Li4TeO5 in I4/m | r2SCAN | net magnetization 0.0 μ_B/atom
ScAlNb2Te6 in P21/c | r2SCAN+rVV10 | average volume per atom 28 A^3/atom
BaHfSe3 in Pnma, No. 62 | r2SCAN+rVV10 | density ρ 6.79 g/cm^3 | energy relative to competing phases -33 meV atom⁻¹ | cohesive energy 5.35 eV per atom
ordered GeSe0.5S0.5 in Pnma, No. 62 | rev-vdW-DF2 | formation energy per atom -0.3 eV per atom
ordered Sc0.5In0.5N in P-3m1, No. 164 | r2SCAN | density ρ 6.50 g/cm^3 | energy relative to competing phases 97 meV atom⁻¹ | cohesive energy 5.04 eV per atom
Ca3Mn2Ni4As6 in I4/mmm, No. 139 | r2SCAN | largest local moment 3.79 μ_B | volume magnetization μ0M 0.00 T | unsigned degree of spin polarisation at EF 0.00 % | energy change from FM to the most stable non-FM ordering -332 meV per magnetic atom
CaMg15Si8 in F-43m, No. 216, temperature: 300, doping: 20 | r2SCAN | Nv*K* for holes (p = 10²⁰ cm⁻³, T = 300 K) 9.7 | power factor S²σ at optimal hole doping at 300 K for a relaxation time of 10 fs 26.5 μW/(cm K²) | doping-optimized p-type power factor along the most favorable axis at 300 K for a 10 fs scattering time 26.5 μW/(cm K²) | p-type PF_best/PF_worst at 300 K and the optimal doping for the best axis 1.0
TaRhCu in Imm2, No. 44 | r2SCAN | average volume per atom 14 A^3/atom